First-principles data

Q: What does r2SCAN+rVV10 give for the reaction O-Zr(NEtMe)2(OH)* + H2O → O-Zr(NEtMe)(OH)2* + HNEtMe (co-reactant's ligand exchange; following O-H* + Zr(NEtMe)4 → O-Zr(NEtMe)3* + HNEtMe and then O-Zr(NEtMe)3* + H2O → O-Zr(NEtMe)2(OH)* + HNEtMe; the grafted Zr is bonded to one O and one OH of the surface) on α-cristobalite SiO2(101) with a single-silanol surface concentration of 4.9 × 10¹⁴ cm⁻² (1.63 nm² cell)?
A: The equilibrium length of the product's newly created Zr-O bond is 1.99 Å and the equilibrium length of the product's newly created H-O bond is 0.98 Å.